DFT results

HISS predicts that C on O's site near the interface of amorphous Al2O3 on amorphous InGa3Zn2O8 (1.8 Å into the amorphous InGa3Zn2O8 from interface 1) (remark: one site in one model; a metastable level in HSE06; the glass itself may hold the carrier; includes a wider rearrangement of the stack; an unsure charge correction; the same calculation in HSE06 missed its lab check) has a (+4/+2) charge transition level above the a-InGa3Zn2O8 VBM of 3.52 eV.